r2SCAN+rVV10 predicts that BeGeN2 (space group I-42d) (partner: Ag(111)) has a r2SCAN+rVV10 work of adhesion Wad with Ag(111) of 1.45 J/m^2, a wetting ratio with the silver (111) surface calculated using r2SCAN with the rVV10 van der Waals correction of 0.62 and an excess energy per unit area of the interface with silver (111) at the r²SCAN+rVV10 level of 2.29 J/m^2.
r2SCAN+rVV10 with HSE06 band edges predicts that an InN(11-20)/InPS4(100) junction has a valence band offset Ev(InN) − Ev(InPS4) of 0.536 eV and a conduction band offset Ec(InN) − Ec(InPS4) of -2.25 eV.
r2SCAN+rVV10 gives P21/m MoTe2(001) on F-43m ZnTe(110) (remark: this method failed a lab check: work of separation) a work of separation of 0.209 J/m^2.
r2SCAN+rVV10 with HSE06 band edges gives a TbPO4(110)/4H SiC(10-10) junction (remark: 4f levels left out) a valence band offset Ev(TbPO4) − Ev(SiC) of -3.53 eV and a conduction band offset Ec(TbPO4) − Ec(SiC) of 1.24 eV.
r2SCAN+rVV10 predicts that body-centered cubic W(110) on BAs(111)B, coincidence cell 2 (remark: this method failed a lab check: work of separation) has a work of separation of 3.27 J/m^2.
r2SCAN+rVV10 predicts that TaN(10-10) [P-6m2] on monoclinic HfO2(11-1) (remark: this method failed a lab check: work of separation) has a work of separation of 1.24 J/m^2.
r2SCAN+rVV10 with HSE06 band edges predicts that an InF3(01-12)/Bi2MoO6(120) junction has a valence band offset Ev(InF3) − Ev(Bi2MoO6) of -3.39 eV and a conduction band offset Ec(InF3) − Ec(Bi2MoO6) of -0.00174 eV.
r2SCAN+rVV10 gives NaI(100) on Rb2ZnCl4(001) a work of separation of 0.224 J/m^2, a smallest cross-interface atomic separation of 2.79 angstrom and a dipole potential step across the interface of 0.556 eV.
r2SCAN with HSE06 band edges predicts that Ru/a-Al2O3 (remark: a learned potential made the glass; doubtful) has a ΦBp of 3.82 eV.
r2SCAN+rVV10 with HSE06 band edges gives an AlP(110)/HfSe3(001) junction a valence band offset Ev(AlP) − Ev(HfSe3) of 0.329 eV and a conduction band offset Ec(AlP) − Ec(HfSe3) of 1.77 eV.
r2SCAN+rVV10 gives MgO(100) on monoclinic Ga2O3(100) a work of separation of 2.13 J/m^2, a smallest cross-interface atomic separation of 2.03 angstrom and a dipole potential step across the interface of -1.29 eV.
r2SCAN+rVV10 gives Zr(0001) on HfS2(0001) a smallest cross-interface atomic separation of 2.49 angstrom and a dipole potential step across the interface of -0.749 eV.